formula; symmetry; method; theoretical band gap [eV]
Bi2AuNi; P-3m1, #164; DFT (r2SCAN); 0.0